Computed values

At the WC level, neutral Cu_In in Cu2 In3 Y3 (space group P31m, No. 157) (calculated in a cell of 24 atoms) shows a N(E) within ~0.4 eV of EF of 0.680 states/eV per atom.
According to OFR2, Re_Ag in L1₂-ordered Pt3Ag (1-in-8 replacement) has a N(E) within ~0.4 eV of EF of 0.913 states/eV per atom.
At the HSE level, Ga_Ge (5-fold site) in Ba1 Ge3 Pt1 (space group I4mm, No. 107) (1-in-15 replacement) shows a N(E) within ~0.4 eV of EF of 0.287 states/eV per atom.
According to optPBE-vdW, Co1 Fe5 Mn1 Ni1 (space group Immm, No. 71) has a N(E) within ~0.4 eV of EF of 1.144 states/eV per atom, a DOS spin polarization near EF of -8.90 % and a largest local spin magnetic moment μ_spin of 2.515 Bohr magnetons.
According to HSE, C_B (9-fold site) in B4 Hf1 Nb2 (space group Immm, No. 71) (1-in-20 replacement) has a N(E) within ~0.4 eV of EF of 0.160 states/eV per atom.
According to GGA-PBEsol, Zr_Nb (site 2 of 2) in Hf1 N6 Nb2 V3 (space group P3m1, No. 156) (1-in-8 replacement) has a N(E) within ~0.4 eV of EF of 0.401 states/eV per atom.
According to rev-vdW-DF2, Hf1 S4 Te2 Ti1 V1 (space group Cm, No. 8) has a N(E) within ~0.4 eV of EF of 0.548 states/eV per atom, a DOS spin polarization near EF of 34.54 %, a largest local spin magnetic moment μ_spin of 1.461 Bohr magnetons and an excess enthalpy over a mechanical mixture of C2/m Hf2VS4Te2 and C2/m Ti2VS4Te2 of 9.211 meV per atom.
According to AM05, Hf6PdGa2 (space group P-62m) has a N(E) within ~0.4 eV of EF of 0.886 states/eV per atom.
According to HSE06+D3(BJ), As_S (site 1 of 5) in Hf3 S5 Se5 Ta2 (space group P3m1, No. 156) (1-in-15 replacement) has a N(E) within ~0.4 eV of EF of 0.239 states/eV per atom.
According to HSE, a neutral C vacancy (next to 2 Nb and 4 Ta) in Ta5Nb2MoC8 (space group C2/m) (32-atom cell) has a N(E) within ~0.4 eV of EF of 0.280 states/eV per atom.
At the r²SCAN level, a neutral Ga vacancy (site 3 of 3) in Sr2PtPd3Ga4 (space group P-4m2) (30-atom cell) shows a N(E) within ~0.4 eV of EF of 0.438 states/eV per atom.
At the GGA-PBEsol level, a neutral Al vacancy in Sr2FeAlO6 (space group P4/mmm) (40-atom cell) shows a N(E) within ~0.4 eV of EF of 0.492 states/eV per atom, a DOS spin polarization near EF of 21.43 % and a largest local spin magnetic moment μ_spin of 2.321 Bohr magnetons.
At the r²SCAN level, neutral Vac_Y in Ca3 Y1 (space group P4/nmm, No. 129) (calculated in a cell of 32 atoms) shows a N(E) within ~0.4 eV of EF of 1.199 states/eV per atom.
According to r²SCAN, Au_Ag in Ag2 Ir1 Zn8 (space group Immm, No. 71) (1-in-8 replacement) has a N(E) within ~0.4 eV of EF of 0.252 states/eV per atom.
At the HISS level, ordered Sr0.5Ca0.5Ag2Al2 (space group Imma, No. 74) shows a N(E) within ~0.4 eV of EF of 0.412 states/eV per atom and an excess enthalpy over a mechanical mixture of P4/nmm SrAg2Al2 and P4/nmm CaAg2Al2 of -0.325 meV per atom.
According to GGA-PBEsol, neutral Y_i in Ni3 Y1 Zn2 (space group Cmmm, No. 65) (calculated in a cell of 36 atoms) has a N(E) within ~0.4 eV of EF of 0.652 states/eV per atom.
At the r²SCAN level, Ca_Sr in Pd3 Sr2 (space group C2/c, No. 15) (1-in-12 replacement) shows a N(E) within ~0.4 eV of EF of 0.285 states/eV per atom.
At the r²SCAN level, Ga4 Sc1 Zr1 (space group Imm2, No. 44) shows a N(E) within ~0.4 eV of EF of 0.381 states/eV per atom.
At the MS0 level, rutile vanadium dioxide (space group P42/mnm, No. 136) (remark: doubtful: the cell isn't fully relaxed) shows a N(E) within ~0.4 eV of EF of 0.577 states/eV per atom, a DOS spin polarization near EF of 99.99 % and a largest local spin magnetic moment μ_spin of 1.129 Bohr magnetons.
At the DFT-LDA level, neutral Vac_W (site 1 of 2) in N5 Ti2 W3 (space group P-6m2, No. 187) (calculated in a cell of 40 atoms) shows a N(E) within ~0.4 eV of EF of 0.395 states/eV per atom.
At the rev-vdW-DF2 level, La1 Lu1 Si8 Y6 (space group Cm, No. 8) shows a N(E) within ~0.4 eV of EF of 0.605 states/eV per atom.
According to BEEF-vdW, Zn_Pt in Pt2 Sn1 Sr5 (space group Fmmm, No. 69) (1-in-8 replacement) has a N(E) within ~0.4 eV of EF of 0.600 states/eV per atom.
According to EV93, Pt_Au (next to 9 Au, 1 La and 4 Zn) in Au7 La1 Zn5 (space group C2, No. 5) (1-in-14 replacement) has a N(E) within ~0.4 eV of EF of 0.347 states/eV per atom.
According to r²SCAN, Hf_Zr in N2 Nb1 Zr1 (space group P63mc, No. 186) (25% Hf doping) has a N(E) within ~0.4 eV of EF of 0.355 states/eV per atom.